{"formula": "IrRh8Ru2V", "sg": "P4/mmm, No. 123", "xc": "DFT (r2SCAN)", "ρλ product [10⁻¹⁶ Ω m²]": 6.8, "ρλ along the best axis [10⁻¹⁶ Ω m²]": 5.8, "(ρλ)_max (worst axis) [10⁻¹⁶ Ω m²]": 10.5, "current spin polarization (I_maj − I_min)/(I_maj + I_min) [%]": 0.00}